DFT results

## AsPPb<sub>2</sub>Rb<sub>2</sub> (No. 156)
HSE06 results
theoretical E<sub>gap</sub>: 0.76 eV

## La<sub>2</sub>Pt<sub>3</sub>ScSi<sub>4</sub> (No. 115)
r2SCAN results
C<sub>11</sub>: 203 GPa
C<sub>12</sub>: 91.2 GPa
C<sub>13</sub>: 95.9 GPa
C<sub>33</sub>: 195 GPa
C<sub>44</sub>: 65.8 GPa
C<sub>66</sub>: 48.0 GPa

## MgP<sub>2</sub>Pd<sub>5</sub> (No. 71)
r2SCAN results
bandwidth of hyperbolic dispersion: 0.00 eV
average interband contribution to Im(ε) in the 800–2500 nm range: 36

## Ga<sub>7</sub>La<sub>3</sub>Ni<sub>2</sub> (No. 166)
r2SCAN results
principal component of the electric field gradient at the nickel site: 1.49 ×10²¹ V/m²
(V<sub>xx</sub> − V<sub>yy</sub>)/V<sub>zz</sub> at the Ni site: 0.00
absolute value of eQV_zz/h at the nickel nucleus: 5.83 MHz
max. NQR freq. (Ni): 2.92 MHz

## Cu5Zn4 (I4/mmm)
r2SCAN results
volume-normalized absorption cross section of a small nanosphere in water (400–700 nm): 23 μm²/μm³
volume-normalized absorption cross section of a small nanosphere in water (700–1350 nm): 0.48 μm²/μm³

## V4FeGe3 (I4/mcm)
r2SCAN results
density of states at the Fermi energy: 0.38 per eV per atom

## FeGaO<sub>3</sub> (No. 1)
r2SCAN+U shifted to the HSE06 gap results
589 nm refractive index for polarization 10° off the c-axis: 2.13
RI (λ = 589 nm, close to the ac-plane normal): 2.15
refractive index n for 589 nm light polarised nearly normal to the b–c plane: 2.19

## GaRh<sub>5</sub>Y<sub>2</sub>Zn<sub>2</sub> (No. 127)
r2SCAN results
Ga 4s orbital occupancy per atom: 1.2
Ga 4s-band center vs. E<sub>F</sub> (occupied states): -6.78 eV
Ga 4p orbital occupancy per atom: 2.2
Ga 4p-band center vs. E<sub>F</sub> (occupied states): -3.02 eV